In6P2As3Sb in C2, neutral In-on-As antisite (site 3 of 3), 36-atom cell, from the pure elements by DFT (r2SCAN) -> E_form 2.2 eV
trigonal Mo2V2S3Te5 in No. 156, v_Te⁰ (site 5 of 5), 36-atom cell, μ_i = μ_i(pure element) by PET-OMat-S (machine-learned potential) (remark: doubtful: it includes the strain energy of another functional's geometry) -> E_form 0.6 eV
Zr2Cu2Ga3 in P21/m, neutral H interstitial, 28-atom cell, from the pure elements by DFT (PBEsol) -> E_form -0.2 eV
triclinic Hf6C3N2O in No. 2, V_N⁰, 36-atom cell, μ_i = μ_i(pure element) by DFT (PBEsol) -> E_form 3.4 eV